DFT results

r2SCAN+rVV10 run on HfO2(−111) (baddeleyite type) with a TiN(001) overlayer finished: spacing = 1.82 Å
r2SCAN+rVV10 run on Bi(0001) on SnO2(101) (rutile structure) finished: spacing = 2.12 Å
r2SCAN+rVV10 run on wurtzite-type BeO(11−20) with an Au(001) overlayer finished: spacing = 2.69 Å